Calculated properties

According to LAK, Sc3CoAg2 (P4/mmm) (+0.75% biaxial strain in the (001) plane) has a total magnetic moment per atom of 0.08 μB per atom.
According to HSE06 hybrid DFT, Ta4RhAl (I422, no. 97) (remark: without LO-TO splitting) has a highest-frequency Γ mode without LO–TO splitting of 433 cm^-1.
At the GGA-PBEsol level, TlAgCdS2 (P2/c, no. 13) (keeping the KAgCdS2 lattice) shows a reciprocal of the direction-averaged inverse hole effective mass of 0.864 mₑ.
According to DFT-LDA, Cu2ZnSiS4 (Pmn21, no. 31) (ε = +1.5% along [001], all other strain components zero) has a calculated E_g (direct) of 1.154 eV. In the lab, unstrained Cu2ZnSiS4 (wurtz-stannite, Pmn21) shows a smallest direct gap of 3.48 eV (single crystal, E parallel to c, extrapolated to 0 K, piezoreflectance).
At the HSE06 hybrid DFT level, Y6As2SbBi3 (C2/m, no. 12) (under 4 GPa) shows a calculated band gap of 0.00 eV.
At the r2SCAN meta-GGA level, AlW8 (I4/mmm, no. 139) shows a V/N of 15.8 Å³ per atom.
At the PET-MAD-S 1.6 (machine-learned potential) level, Cr2GaC MAX phase (biaxially strained by -2% in the (0001) plane) shows a strain energy of 10.75 meV per atom and a direction-averaged in-plane stress σ_ip (positive for tension) of -7.889 GPa.
According to HISS+SOC, Sn4Si9C (Cm) (+1.6% uniaxial strain along [001]) has a strain energy of 3.067 meV per atom and a longitudinal stress in uniaxial tension (+) or compression (−) of 2.852 GPa.
At the DFT-LDA level, Hf2PdN (Cmcm) shows a density of states within about 0.2 eV of the Fermi energy of 0.661 states/eV per atom.
According to vdW-DF3-opt1, Cs2AlH4F (P4/mmm, no. 123) has a calculated band gap of 1.60 eV.
At the r2SCAN meta-GGA level, MnAlBSnO6 (R3, no. 146) (keeping the HgAlBSnO6 lattice) (remark: doubtful: a control may not isolate what it is meant to, or may not be quite as described) shows a calculated band gap of 1.66 eV.
According to GGA-PBEsol, BaMgAg2V2O8 (P-3) (+1.6% uniaxial strain along [0001]) has a strain energy of 0.722 meV per atom and a longitudinal stress in uniaxial tension (+) or compression (−) of 1.288 GPa.
At the r2SCAN meta-GGA level, β-PbO2 (biaxially strained by +0.5% in the (110) plane) shows a strain energy of 0.680 meV per atom and a direction-averaged in-plane stress σ_ip (positive for tension) of 1.854 GPa.
At the r2SCAN meta-GGA level, Rh (R-3m, no. 166) shows a lattice parameter a of 2.694 angstrom, a unit-cell parameter c of 19.77 angstrom, a volumetric mass density of 12.38 g/cm3 and a mean nearest-neighbour (NN) spacing of 2.681 angstrom. In the lab, Rh (Fm-3m) shows a density of 12.41 g/cm³ (at STP).
According to EAM (force field), Pt5Ni4 (C2/m, no. 12) has a minimum optical phonon frequency ω_min at the Γ point (imaginary modes negative) of 61.76 cm^-1.
At the DFT-LDA level, Co3Ni (P4/mmm) shows a density of states within about 0.2 eV of the Fermi energy of 1.086 states/eV per atom, an average v_F of 3.015 10⁵ m/s, a spin polarization near E_F of -65.68 %, an arithmetic mean of the Voigt and Reuss shear moduli of 128.1 GPa, an aggregate Young's modulus Y (VRH) of 331.4 GPa and a maximum atom-resolved spin moment of 1.594 μB.